First-principles data

crystal & space group & case & functional & result \\
\hline
HgBa2CuO4 & P4/mmm & -1.5% biaxial strain in the (001) plane & LDA & volume 16.7 Å³/atom \\
ordered Ba0.5Sr0.5HfO3 & P4/mmm & +3% equibiaxial strain in (001) & r2SCAN & calculated smallest direct gap 4.276 eV \\
Ga4P2AsSb & Pmm2 & +2% biaxial strain in the (100) plane & SevenNet-0+D3(BJ) (machine-learned potential) & volume 22.9 Å³/atom \\
Cu5AuSn2 & Amm2 & - & PET-OMat-S (machine-learned potential) & volume 15.5 Å³/atom \\